Computed values

formula  space group  functional  bulk modulus B [GPa]
AgScCr2O8  I-4m2  r2SCAN  111
Bi6MgO7(PO4)2  C2  r2SCAN  54
Cu3GeSe3S  Cm  r2SCAN  75
Sr4Cu2WMoO12  P4/m  r2SCAN  141
CeCdTl  P63/mmc  r2SCAN  53
Y3Ni2Ge2  Immm  r2SCAN  92
stannum indium sulfide (In4SnS8)  R3m  r2SCAN  56
Sr2IrGa3  P63/mmc  r2SCAN  64
ZnInAlSe4  I-4  r²SCAN+rVV10  42
Ta2VFe3  P63/mmc  r2SCAN  205
Hf4PS5  C2/m  r2SCAN  83
Pd5GaSb  P4/mmm  r2SCAN  156
Ti3AlO  Cmcm  r2SCAN  155
Sc2Cu2In  P4/mbm  r2SCAN  94
CrOF  P21/c  r²SCAN+U  164
Y2RhAuC  P4/mmm  r2SCAN  123